Calculated properties

r2SCAN+rVV10 predicts that Cs2Te (Pnma) has a net spin moment of 0.00 Bohr magnetons per atom.
r2SCAN predicts that VLuGe (I4/mmm) has a net spin moment of 0.00 Bohr magnetons per atom.